At the r²SCAN level, Ti2AuSn [I4/mmm, no. 139] (remark: metallic, and in good metals electrons carry most of the heat) shows a bulk over shear modulus of 1.86, a longitudinal sound speed of 4.84 km/s, a transverse sound speed of 2.70 km/s, a mean sound speed of 3.01 km/s, a Debye temperature of 342 K and a minimum lattice thermal conductivity of 0.83 W/(m K).
At the r2SCAN+rVV10 level, RaCdOTe [P63mc] shows a nearest neighbours (Cd–O) of 2.12 Å, a nearest neighbours (Ra–O) of 2.68 Å and a nearest neighbours (Cd–Te) of 2.84 Å.
At the r²SCAN level, Hf4PtAg [P4/mmm, no. 123] shows a shear modulus of 58.8 GPa, a Young's modulus of 154 GPa, a Poisson ratio of 0.31, a density of 14.1 g/cm³, a hydrostatic bulk modulus of 137 GPa and a universal anisotropy index of 0.67.
According to r2SCAN+U, MgMnO(AsO4) [P2_12_12_1, no. 19] has an electrons per atom (filled shells, Mn 3d) of 4.9, a band centre from the valence band top (filled shells, Mn 3d) of -3.59 eV, an electrons per atom (filled shells, As 4s) of 0.5, a band centre from the valence band top (filled shells, As 4s) of -9.64 eV, an electrons per atom (filled shells, As 4p) of 1.2 and a band centre from the valence band top (filled shells, As 4p) of -5.90 eV.
According to r²SCAN, Ca2TiIr3Ge4 [P-4m2, no. 115] has a mean Bader basin volume (Ca) of 13.2 Å³, a mean Bader basin volume (Ti) of 11.3 Å³, a mean Bader basin volume (Ir) of 25.0 Å³ and a mean Bader basin volume (Ge) of 17.7 Å³.
At the r²SCAN level, SrYAg10 [Pmmm, no. 47] shows a states at the Fermi level of 0.51 per eV per atom.
At the r²SCAN level, Y3CuGa2 [Pnma] shows a net magnetic moment of 0.14 μB per atom.
At the r²SCAN level, Ni8Ge [I4/mmm] shows an elastic constant (C11) of 361 GPa, an elastic constant (C12) of 99.2 GPa, an elastic constant (C13) of 173 GPa, an elastic constant (C33) of 289 GPa, an elastic constant (C44) of 125 GPa and an elastic constant (C66) of 51.4 GPa.
At the r²SCAN level, Fe3Pd12Ga [P4/mmm, no. 123] shows a resistivity times mean free path along worst axis of 20.1 ×10⁻¹⁶ Ω m² and a spin polarisation of current of 46 %.
According to r²SCAN, Ba3CuOs2O9 [C2/m, no. 12] has a nearest neighbours (Os–O) of 1.90 Å, a nearest neighbours (Cu–O) of 2.03 Å and a nearest neighbours (Ba–O) of 2.75 Å.
According to r2SCAN+U, RbCuPdF5 [Imma, no. 74] has an energy above hull of 14 meV/atom and a density of 4.69 g/cm³.
At the r²SCAN level, barium hexafluoroiridate(IV) [R-3m, no. 166] shows a mean electron effective mass of 39.00 electron masses.
According to r²SCAN, Ni2Cu [I4/mmm, no. 139] has a plasma frequency of 4.81 eV, a rms Fermi velocity of 4.00 ×10⁵ m/s, a resistivity times mean free path of 9.33 ×10⁻¹⁶ Ω m², a lowest plasma frequency of 4.11 eV, a highest plasma frequency of 5.12 eV and a resistivity times mean free path along best axis of 8.06 ×10⁻¹⁶ Ω m².
According to r²SCAN, Ni3Zn [Cmmm, no. 65] has an interband ε2 (0.5 eV) of 66, an interband ε2 (0.75 eV) of 47, an interband ε2 (1 eV) of 43, an interband ε2 (1.25 eV) of 32, an interband ε2 (1.5 eV) of 26 and an interband ε2 (2 eV) of 19.
According to r2SCAN+U+rVV10, molybdenum(IV) fluoride [Fmmm, no. 69] has an electron mass (along a) of 4.7 m_e, an electron mass (along b) of 8.4 m_e and an electron mass (along c) of 8.8 m_e.
According to r²SCAN, ZnIrNbO6 [P4_2nm, no. 102] has a sizes of spin moments (with spin-orbit coupling, Ir) of 0.64 μB.
According to HSE, C14H20O4 [P-1] has a computed least direct gap of 5.93 eV and a computed band gap with spin-orbit coupling of 5.93 eV.
According to r2SCAN+rVV10, MnGeTe4 [P2/m, no. 10] has a net magnetic moment of 0.48 μB per atom.
At the r²SCAN level, Ca6AgZn [I4/mmm] shows a plasma frequency of 4.02 eV, a rms Fermi velocity of 4.62 ×10⁵ m/s, a resistivity times mean free path of 15.7 ×10⁻¹⁶ Ω m², a lowest plasma frequency of 3.98 eV, a highest plasma frequency of 4.12 eV and a resistivity times mean free path along best axis of 14.4 ×10⁻¹⁶ Ω m².
At the r2SCAN+U level, Cr2ZrSbO8 [Cmmm] shows a states at Fermi level with spin-orbit coupling of 0.30 per eV per atom.
According to r2SCAN+rVV10, Rb2PoSe4 [C2/m, no. 12] has a field gradient Vzz (Se) of 50.4 ×10²¹ V/m² and a field gradient's asymmetry (Se) of 0.70.
According to r2SCAN+U, SrCo3O6 [C2/m, no. 12] has a shear modulus of 64.6 GPa, a Young's modulus of 165 GPa, a Poisson ratio of 0.28, a density of 5.03 g/cm³, a hydrostatic bulk modulus of 118 GPa and a universal anisotropy index of 2.0.
At the r²SCAN level, LiTmSiO4 [Pnma] (remark: 4f levels left out) shows a computed band gap of 5.60 eV.
At the r2SCAN+U level, KNiAsO4 [R-3, no. 148] shows a mean spins with what they induce (Ni) of 2 μB.
At the r²SCAN level, Pd4In3Ga4 [Immm, no. 71] shows a resistivity times mean free path along worst axis of 14.5 ×10⁻¹⁶ Ω m².
At the r²SCAN level, Ba2LaAu6 [P6/mmm] shows a unscreened plasma energy of free electrons of 4.09 eV, a least unscreened plasma energy over polarisations of 2.80 eV, a lowest plasmon of 9.68 eV, a plasmonic quality −ε1/ε2 at 633 nm of 0.28, a sunlight absorbed by an opaque piece of 48 % and a daylight through a 10 nm film of 42 %.
According to r2SCAN+U+rVV10, Li2MnSnBr6 [R3] has a field gradient Vzz (Mn) of 0.197 ×10²¹ V/m², a field gradient's asymmetry (Mn) of 0.00, a quadrupole coupling size (Mn) of 1.57 MHz, a highest NQR line (Mn) of 0.472 MHz, a field gradient Vzz (Sn) of 1.12 ×10²¹ V/m² and a field gradient's asymmetry (Sn) of 0.03.
According to r²SCAN, the Mössbauer signal from 119Sn nuclei in YCuSnSeS2 [Cmcm, no. 63] has an isomer shift against CaSnO3 or SnO2 (Sn) of 4.03 mm/s, a quadrupole splitting (Sn) of -0.40 mm/s, a field gradient Vzz (Sn) of 4.67 ×10²¹ V/m² and a field gradient's asymmetry (Sn) of 0.38.
At the r²SCAN level, Ta4MnCo [I422] shows a site moments (Ta) of -0.12 μB, a site moments (Mn) of 2.16 μB and a site moments (Co) of 0.55 μB.
At the r²SCAN level, Fr2BaAm2O7 [I4/mmm, no. 139] shows a mean electron effective mass of 4.10 electron masses.
At the r2SCAN+rVV10 level, PbPaUS6 [P-31c, no. 163] shows a net magnetic moment of 0.00 μB per atom.
At the r²SCAN level, Ta3Mo2B6 [Cmmm] shows a resistivity times mean free path along worst axis of 15.9 ×10⁻¹⁶ Ω m².